Simulation summary

C22H28N4O6 in P-1 was studied in r2SCAN+rVV10 shifted to the HSE06 gap, where its onset of direct absorption at 1 per μm equals 4.70 eV, its calculated onset above band gap equals 0.22 eV, its onset of direct absorption at 10 per μm equals 4.95 eV, its direct absorption at 589 nm equals 0.00 per μm and its efficiency of an ideal solar cell 0.5 μm thick by direct absorption equals 0.0 %.
NpCdCl6 in No. 12 was studied in r2SCAN+rVV10 shifted to the HSE06 gap, where its onset of direct absorption at 1 per μm equals 3.55 eV, its calculated onset above band gap equals 0.11 eV, its onset of direct absorption at 10 per μm equals 4.49 eV, its direct absorption at 589 nm equals 0.00 per μm and its efficiency of an ideal solar cell 0.5 μm thick by direct absorption equals 0.6 %.
C7H10N2O5 in No. 4 was studied in r2SCAN+rVV10 shifted to the HSE06 gap, where its onset of direct absorption at 1 per μm equals 5.91 eV, its calculated onset above band gap equals 0.12 eV, its onset of direct absorption at 10 per μm equals 5.91 eV, its direct absorption at 589 nm equals 0.00 per μm and its efficiency of an ideal solar cell 0.5 μm thick by direct absorption equals 0.0 %.
C16H28N6O18P4Zn2 in No. 2 was studied in r2SCAN+rVV10 shifted to the HSE06 gap, where its onset of direct absorption at 1 per μm equals 5.68 eV, its calculated onset above band gap equals 0.26 eV, its onset of direct absorption at 10 per μm equals 6.42 eV, its direct absorption at 589 nm equals 0.00 per μm and its efficiency of an ideal solar cell 0.5 μm thick by direct absorption equals 0.0 %.